First-principles data

GFN1-xTB (tight binding) gives GeSi2 [C2/m] (+1.5% biaxial strain in the (001) plane) a volume of 23.2 Å³/atom.
PBE predicts that ordered Ta2.5Nb0.5CN2 [Cm] (-1.5% uniaxial strain along [001]) has a volume of 11.7 Å³/atom.